Task: estimate the rVV10 result for CrBr2 (chromium(II) bromide) (C2/m) (at 1.5 GPa) (remark: not the ground state).
Answer: mean atomic volume 25.5 A^3/atom

Task: estimate the GFN1-xTB (tight binding) result for ordered In0.75Al0.25N (Cm).
Answer: frequency of the lowest Γ-point optical mode (negative values denote imaginary frequencies) 66.50 cm^-1

Q: What does PET-OMat-S+D3(BJ) (machine-learned potential) give for ordered Sn0.8Ge0.2SSe (P3m1)?
A: The modulus of rigidity (Hill average) is 18.09 GPa, the Hill-averaged Young's modulus is 46.52 GPa, the C11 is 113.0 GPa, the C12 is 39.71 GPa, the C13 is 17.49 GPa and the C33 is 29.35 GPa.

Task: estimate the PBE+U result for V7SbO12 (C2/m).
Answer: largest local spin magnetic moment μ_spin 1.970 μ_B

Q: What does MACE-MPA-0 (machine-learned potential) give for Hf2NSe (Pmm2)?
A: The modulus of rigidity (Hill average) is 64.27 GPa, the Hill-averaged Young's modulus is 170.0 GPa, the Hill-averaged Poisson ratio is 0.323, the longitudinal sound velocity vl (polycrystalline) is 4.565 km s⁻¹, the speed of sound (shear waves, polycrystal) is 2.335 km s⁻¹ and the elastic Debye temperature θD is 310.1 K.

Q: What does PBE+U give for CuCr2Mn2O8 (Cmce)?
A: The mean atomic volume is 11.5 A^3/atom.

Task: estimate the PBEsol result for In2NP (P-4m2).
Answer: modulus of rigidity (Hill average) 35.76 GPa, Hill-averaged Young's modulus 94.90 GPa, C11 153.2 GPa, C12 49.30 GPa, C13 74.77 GPa and C33 118.4 GPa

Q: What does PBE give for MoRe (Pm-3m)?
A: The computed bandgap energy is 0.00 eV.
In experiments on MoRe (phase not stated), the band gap is 0 eV (a metal, no gap).

Q: What does PBEsol+SOC give for ordered GaP0.25As0.75 (Amm2) (-3% biaxial strain in the (001) plane)?
A: The CBM effective mass is 0.07 mₑ.
Experimentally, GaP0.25As0.75 (alloy, F-43m) has an electron mass of 0.15 m_e (5.7e+18 carriers per cm³, 300 K, n-type, reflectivity and Faraday rotation).

Q: What does PBEsol give for GeSc2Se2Te2 (C2)?
A: The mean atomic volume is 25.5 A^3/atom.

Task: estimate the PBE result for a sheet of CaCdCl4 (+3% uniaxial strain in its plane, at right angles to a shortest lattice vector, other dimensions held).
Answer: E_vac − E_VBM 8.02 eV

Task: estimate the SevenNet-l3i5 (machine-learned potential) result for MgPt (P2_13).
Answer: mean atomic volume 16.5 A^3/atom